Calculated properties

1. CsRb2CaF5 (Immm): HSE06 hybrid DFT calculated smallest direct band-gap energy Eg,dir 7.75 eV, calculated Eg^SOC 7.74 eV
2. ZnCr2O6 (C2/m): r²SCAN+U compression modulus 53 GPa
3. YCu2P2 (P-3m1): r2SCAN meta-GGA L* value 62, CIELAB a* -1, CIELAB b* 0.00, colour coordinate C* (CIELAB) 1
4. Ga2Se3 (C2/m): r²SCAN+rVV10 heat of formation -0.6 eV atom⁻¹; vs lab value: Ga2Se3 (phase not stated): formation enthalpy -405.85 kJ/mol (298 K)
5. Mn5AuS8 (F-43m): r2SCAN meta-GGA Re(ε) at 633 nm 5.6, absorptive part ε2 of the complex permittivity for 633 nm light 7.9
6. Mg3FeAl12Si4O24(BO3)4 (Pm): r²SCAN+U elastic modulus c46 0.1 GPa
7. NiSnGe (Pnma): r2SCAN meta-GGA absorption cross section per particle volume (C_abs/V) for a small sphere immersed in water, 400 to 700 nm 13 μm²/μm³, absorption cross section per particle volume (C_abs/V) for a small sphere immersed in water, 700 to 1350 nm 5.2 μm²/μm³
8. Zr3Ir2CuGa2Al (Amm2): r2SCAN meta-GGA absorption cross section per particle volume (C_abs/V) for a small sphere immersed in water, 400 to 700 nm 12 μm²/μm³, absorption cross section per particle volume (C_abs/V) for a small sphere immersed in water, 700 to 1350 nm 3.5 μm²/μm³
9. Ti2CrMn5B2 (P4/mbm): r2SCAN meta-GGA average Bader charge of Ti 1.36 e, average Bader charge of Cr 0.08 e, average Bader charge of Mn -0.11 e, average Bader charge of B -1.13 e
10. Ti2CoB2 (P4/mbm): r2SCAN meta-GGA site-projected magnetic moment of Co 1.30 Bohr magnetons
11. MgAgIn (P-6m2): r2SCAN meta-GGA interband ε2 at 3 eV 7.6, interband ε2 at 5 eV 1.6
12. Ag2Au3Zn3 (Immm): r2SCAN meta-GGA interband ε2 at 0.5 eV 101, interband ε2 at 0.75 eV 35, interband ε2 at 1 eV 19, interband ε2 at 1.25 eV 9.4, interband ε2 at 1.5 eV 6.2, interband ε2 at 2 eV 7.6
13. Tl2US3 (P21/m): r²SCAN+rVV10 hole mass along the b-axis 1.1 m_0
14. AgCuRuF6 (P42nm): r2SCAN meta-GGA d ln M/d ln V 0.29, inverse volume compressibility 69.7 GPa
15. ZrNiIr (P6_3/mmc): r2SCAN meta-GGA Fermi-level density of states g(EF) in the presence of SOC 0.56 per eV per atom, cohesive energy with SOC 6.22 eV atom⁻¹
16. PdAg (P-6m2): r2SCAN meta-GGA shortest Ag–Ag bond length 2.82 Å, shortest Pd–Pd bond length 2.82 Å